Q: What does HSE06-D3(BJ)//r2SCAN+rVV10 give for the reaction O-AlEt2* + H2O2 → O-AlEt(OOH)* + C2H6 (co-reactant's ligand exchange; following O-H* + AlEt3 → O-AlEt2* + C2H6; the grafted Al is bonded to one O and one OH of the surface) on α-cristobalite SiO₂(101) with a single-silanol density of 4.9 nm⁻² (1.63 nm² surface cell) (remark: not checked against measurements; includes a rearrangement after desorption)?
A: The desorption energy of the gaseous product is -0.06 eV.